DFT (r2SCAN) run on KAu3Se2 (C2/m) finished: magnetic moment = 0.00 μ_B/atom
HSEsol run on monoclinic Cs2 Mg2 Te3 (#12) finished: magnetic moment = 0.00 μ_B/atom
DFT (r2SCAN) run on tetragonal Cs1 Rh4 Si2 Zn2 (#123) finished: magnetic moment = 0.00 μ_B/atom
DFT (r2SCAN) run on orthorhombic Ag2 Al5 Ce1 (#71) (remark: the magnetic order is undecided) finished: magnetic moment = 0.14 μ_B/atom